Calculated properties

When AgCo2Ta (P4/mmm) is calculated with DFT (PBEsol), the resistivity at 300 K is 19.5 μΩ cm.
We ran r2SCAN meta-GGA on Ta (Im-3m) (+2% uniaxial deformation along [001]) and found that its resistivity at 300 K is 14.6 μΩ cm. Measurements on unstrained Ta (bcc, Im-3m) find a resistivity of 12.45 μΩ cm (298 K).
We ran r2SCAN meta-GGA on CTaV (Cm) and found that its resistivity at 300 K is 40.8 μΩ cm.
When CuGaLa2 (Pmm2) is calculated with r2SCAN meta-GGA, the resistivity at 300 K is 139.6 μΩ cm.
We ran DFT (PBEsol) on C2ScTa (R-3m) and found that its resistivity at 300 K is 16.0 μΩ cm.
We ran r2SCAN meta-GGA on TiHfNbIr (F-43m) and found that its resistivity at 300 K is 21.5 μΩ cm.
We ran DFT (PBEsol) on AgIn3Sr2 (Cm) and found that its resistivity at 300 K is 41.1 μΩ cm.
When Ta3TiW4 (Pmm2) is calculated with r2SCAN meta-GGA, the resistivity at 300 K is 90.8 μΩ cm.